DFT results

| formula | functional | remark | result |
|---|---|---|---|
| Ba2Bi2O5(10-1)/hexagonal boron nitride (0001) interface | r²SCAN+rVV10 | - | work of separation 0.305 J/m²; shortest distance across 3.03 Å; interface dipole -0.217 eV |
| hexagonal niobium nitride (10-11)/magnesium aluminate (110) interface, coincidence cell 2 | r²SCAN+rVV10 | this method failed a lab check: work of separation | work of separation 2.59 J/m² |
| copper diselenide (010)/barium fluoride (111) | r²SCAN+rVV10 with HSE06 band edges | this method failed a lab check: a barrier's change between two metals on one substrate | electron barrier 4.82 eV; hole barrier 4.01 eV |
| dirhodium phosphide (110)/AlGaN2(100) [wurtzite (11-20)] | r²SCAN+rVV10 with HSE06 band edges | this method failed a lab check: a barrier's change between two metals on one substrate | electron barrier 2.25 eV; hole barrier 2.13 eV |